Calculated properties

Task: estimate the ωB97M-V/SMD//B3LYP-D4 result for the oxidation of the In–N bond in the InN cluster model In(OH)$_{2}$(H$_{2}$O)-NH$_{2}$ by Br$_{2}$ in aqueous solution (3 further explicit waters, etchant at 1 mol/L, multistep oxidation) (remark: this method missed its lab check; no saddle was found, so a constrained structure stands in for it; includes the metal's uptake of water; the metal may hold too few waters).
Answer: electronic energy of the first transition state relative to the separated reactants (N-Br forms) -1.6 kJ/mol and electronic energy of the second transition state relative to the separated reactants (Br-Br breaks) -82.2 kJ/mol